Computed values

amorphous indium-gallium oxide (1:5 In:Ga), O atom (neighbours Ga at 1.91 Å (which has 5 O), Ga at 1.93 Å (5 O), Ga at 1.94 Å (5 O)), defect-free quenched configuration #8, spectral broadening 1 eV, measured ZnO peak used as the energy calibration standard
functional: LAK with a full core hole on r2SCAN geometries
remark: such values missed their lab check; a learned potential made the glass
energy of the 5th of 5 peaks in the oxygen K-edge X-ray absorption spectrum: 547.4 eV